| compound | symmetry | case | functional | result |
|---|---|---|---|---|
| Mn4PAs3 | Pm | +3.6% uniaxial strain along [001], other dimensions held | DFT-HSE06 | density of states within about 0.2 eV of the Fermi level 0.388 states/eV per atom; spin polarisation near the Fermi level 1.51 %; largest spin moment on one atom 3.465 μB |
| PtAgF6 | R-3 | +2% uniaxial strain along [1-100] | DFT-r2SCAN | density of states within about 0.2 eV of the Fermi level 1.007 states/eV per atom; energy relative to the unstrained cell 0.146 meV/atom; uniaxial stress, positive in tension 0.368 GPa |
| CrB-type zirconium monosilicide | - | -2% uniaxial strain along [001] | OFR2 | density of states within about 0.2 eV of the Fermi level 0.266 states/eV per atom; mean Fermi velocity 4.929 10⁵ m/s |
| Ba2 S6 Sn1 Ti1 | P4mm, No. 99 | -2.4% biaxial strain in the (001) plane | r2SCAN+rVV10 | density of states within about 0.2 eV of the Fermi level 0.214 states/eV per atom |